Computed values

Al1 F6 La1 in Fm-3m | r²SCAN | theoretical energy gap 7.24 eV
InBiO2, (10-10) film, about 9 Å thick (on the ordered crystal's own axes) | HSE | theoretical energy gap 0.00 eV
In1 La3 Mn1 S7 in P63 | PBEsol+DMFT (remark: not the ground state) | theoretical energy gap 2.25 eV
LiCaCoH6 in F-43m, (110) surface, 4.7 Å film | HSE | theoretical energy gap 4.76 eV